According to PET-OMat-S (machine-learned potential), NiAuIn2 [P-3m1] has a B0 of 77 GPa.
At the SevenNet-0 (machine-learned potential) level, BaSr5Ti4O14 [Cmmm] shows a B0 of 132 GPa.
At the PET-MAD-S 1.6 (machine-learned potential) level, Cd2ZnTe3 [C2] shows a B0 of 41 GPa.
At the PBEsol level, LaCu2P2 [P-3m1] shows a B0 of 107 GPa.
According to MACE-MPA-0+D3(BJ) (machine-learned potential), NaHg2GaO4 [I-42m] has a B0 of 74 GPa.
According to PET-OMat-S (machine-learned potential), La3YRu4Pb4Si4 [Cm] has a B0 of 87 GPa.
According to PET-OMat-S (machine-learned potential), Au12ZnCu3 [Im-3m] has a B0 of 135 GPa.
At the N12 level, MgHgTe2 [I-42d] shows a B0 of 36 GPa.
According to PET-OMat-S (machine-learned potential), Sc4AgCu [P4/mmm] has a B0 of 66 GPa.
According to PET-MAD-S 1.6 (machine-learned potential), Zr4TaN4 [I4/m] has a B0 of 213 GPa.
According to PET-OMat-S (machine-learned potential), In5Ga3NAs7 [R3] has a B0 of 51 GPa.
At the PBEsol level, Hf5NbFe4 [P4/mmm] shows a B0 of 175 GPa.
At the r²SCAN level, ScMnS2 [P4/mmm] shows a B0 of 94 GPa.
At the SevenNet-0 (machine-learned potential) level, Sc10CoNi [P-1] shows a B0 of 61 GPa.
At the EAM (force field) level, Pt8PdCu2 [C2/m] shows a B0 of 266 GPa.
According to MACE-MPA-0 (machine-learned potential), AuRhGeSe4 [Imma] has a B0 of 72 GPa.